First-principles data

Task: estimate the r2SCAN result for Ta3Mo3C in P4mm (no spin).
Answer: density 13.09 g/cm³, cohesive energy 7.16 eV/atom and states at Fermi level 0.49 per eV per atom

Task: estimate the r2SCAN result for In<sub>2</sub>N in P-3m1.
Answer: calculated band gap 0.00 eV

Q: What does r²SCAN+U give for InVO3 in R3c (remark: not an altermagnet)?
A: The spin polarisation of a current along its best direction is 0.00 %, the largest altermagnetic splitting is 0.00 eV and the mean altermagnetic splitting is 0.000 eV.

Task: estimate the r²SCAN+rVV10 result for Ge3Se7 in Cc.
Answer: energy of formation -0.26 eV per atom

Task: estimate the r²SCAN+rVV10 result for Te<sub>2</sub>SO<sub>3</sub> in P2<sub>1</sub>.
Answer: density 4.86 g/cm³, energy above competing phases 49 meV/atom, cohesive energy 3.63 eV/atom and states at Fermi level 0.12 per eV per atom

Task: estimate the r2SCAN result for RbLi(NO3)2 in I-42d.
Answer: volume 15.0 Å³ per atom

Task: estimate the r²SCANh result for Sr<sub>3</sub>LaNb<sub>3</sub>O<sub>12</sub> in R3.
Answer: volume 13.3 Å³ per atom

Task: estimate the r²SCAN+U result for CoRuO<sub>2</sub>(BO<sub>3</sub>) in P2<sub>1</sub>/c.
Answer: calculated band gap 0.75 eV

Task: estimate the r2SCAN result for ordered Sn<sub>0.125</sub>Ge<sub>0.875</sub>P<sub>2</sub> in Pm.
Answer: energy of formation 0.00 eV per atom

Q: What does r2SCAN give for Cr<sub>2</sub>FeP<sub>3</sub> in Pnma?
A: The density is 5.54 g/cm³, the energy above competing phases is 62 meV/atom, the cohesive energy is 4.10 eV/atom and the states at Fermi level is 0.41 per eV per atom.

Task: estimate the r²SCAN+rVV10 result for YSn2TaN4 in P3m1.
Answer: volume 15.3 Å³ per atom

Q: What does r2SCAN give for Al3B2 in Pmmm (no spin)?
A: The density is 3.01 g/cm³, the cohesive energy is 4.54 eV/atom and the states at Fermi level is 0.23 per eV per atom.

Task: estimate the r²SCAN+rVV10 result for Rb<sub>5</sub>Li<sub>5</sub>CdMn<sub>4</sub>Se<sub>10</sub> in Cm.
Answer: largest atomic moment 4.18 μB, magnetisation 0.00 T and lead of parallel spins over the best other order -133 meV per magnetic atom

Q: What does r²SCAN+rVV10 give for KNaBa<sub>2</sub>S<sub>3</sub> in R3m?
A: The bulk modulus is 31 GPa.

Task: estimate the r2SCAN result for Na<sub>2</sub>Hg<sub>2</sub>O<sub>2</sub>(O<sub>2</sub>) in P-1.
Answer: bulk modulus 48 GPa

Task: estimate the r²SCAN+rVV10 result for IrTeF<sub>7</sub> in P-1.
Answer: calculated band gap 1.98 eV